orthorhombic Ag3PSe4 (space group #31) was studied in DD-RSH-CAM with spin-orbit coupling, where its calculated energy gap equals 1.67 eV.
Within r2SCAN meta-GGA, Y2Ge3 (space group Immm) is found to have a ΔEf of -0.80 eV atom⁻¹.
Si-site B in Ca3Sc2Si3O12 garnet was studied in r2SCAN, against HSE06's band edges, where its EC − ED equals 4.97 eV.
GeSi (space group R-3m) was studied in HSE06 hybrid DFT, where its calculated energy gap equals 0.85 eV. In the lab, Si0.5Ge0.5 (alloy, amorphous) shows an optical gap of 1.45 eV (film, hydrogenated a-Si,Ge:H, about 50 at.% Ge, glow discharge, Tauc plot).
The (110) facet of orthorhombic Al2CS (space group #21) was studied in r2SCAN meta-GGA (remark: may be polar), where its surface formation energy equals 1.58 J/m^2.
Within r2SCAN meta-GGA, C14 TiCr2 (spin polarization neglected) is found to have a calculated energy gap of 0.00 eV.
Within r2SCAN meta-GGA, triclinic La4Si4O13 (space group #2) is found to have a net spin moment of 0.00 μB per atom.
Within r2SCAN+U, a neutral Mo vacancy in ScMoO3 (space group R3c) is found to have a net moment change per monovacancy (ΔM_vac) of 0.00 μ_B.
The (041) facet of orthorhombic Be9Zn3As4Te6 (space group #21) was studied in r2SCAN meta-GGA, where its surface formation energy equals 0.53 J/m^2.
orthorhombic Pd7PtIn2Al2 (space group #25) was studied in r2SCAN+rVV10, where its density equals 11.14 g/cm^3, its energy above the convex hull of competing phases equals 17 meV/atom, its atomization energy per atom equals 4.87 eV atom⁻¹ and its density of states at the Fermi level equals 0.27 per eV per atom.
hexagonal Y2Ni2I (space group #194) was studied in r2SCAN meta-GGA, where its density equals 6.05 g/cm^3, its energy above the convex hull of competing phases equals 12 meV/atom, its atomization energy per atom equals 4.48 eV atom⁻¹ and its density of states at the Fermi level equals 0.82 per eV per atom.
Within r2SCAN+rVV10, the (001) facet of monoclinic CsIn2GaTh3Te3 (space group #12) (terminated at a different atomic plane) is found to have a surface formation energy of 0.46 J/m^2.
Within r2SCAN+U, Sr4MgV3O13 (space group P-1) is found to have a cell volume per atom of 15.0 Å3/atom.
The (100) surface of Ca3Sn2O7 (space group Cmc21) was studied in r2SCAN meta-GGA, where its surface formation energy equals 0.96 J/m^2.
monoclinic La12Bi3PdSe8 (space group #12) was studied in RPBE, where its N adsorption energy (RPBE) equals -0.74 eV.
The (110) facet of tetragonal ZrBi2 (space group #140) was studied in r2SCAN meta-GGA, where its surface formation energy equals 0.84 J/m^2.
Within HSE06 hybrid DFT, orthorhombic CuAsSe (space group #60) is found to have a calculated direct gap Eg^dir of 0.67 eV.
cubic Ti7TaC8 (space group #225) was studied in r2SCAN meta-GGA, where its ΔEf equals -0.98 eV atom⁻¹.
Within derived from HSE06, and from the study of doping limits (r2SCAN+rVV10, against HSE06's band edges), monoclinic Li2W5S12 (space group #3) is found to have a Fermi energy range ΔEF between the two doping limits of 0.58 eV.
rhombohedral TlPrS2 (space group #166) was studied in r2SCAN+rVV10, where its cell volume per atom equals 28.1 Å3/atom.
Ge7SiO16 (space group Fmmm) was studied in r2SCAN meta-GGA, where its ΔEf equals -1.94 eV atom⁻¹.
Within the study of a defect (r2SCAN+rVV10, along one configuration coordinate), S-site P in realgar (As4S4) is found to have a Huang-Rhys factor of the defect of 8.3 and a room-temperature linewidth of the acceptor emission band of 0.24 eV.
Within r2SCAN meta-GGA, tetragonal Mn2Co4AlSb (space group #141) (elements: metals) is found to have a lowest antisite pair formation energy of 0.07 eV.
Within r2SCAN meta-GGA, tetragonal LaSc3Ge2 (space group #129) is found to have a calculated energy gap of 0.00 eV.